Simulation summary

rhombohedral Sb [R-3m] (-2.4% biaxial strain in the (0001) plane) was studied in PBE+D3 (remark: doubtful: the k-mesh, or the interpolation on it, may be too coarse), where its near-Fermi-level density of states (DOS, window half-width ≈ 0.2 eV) equals 0.150 states/eV per atom.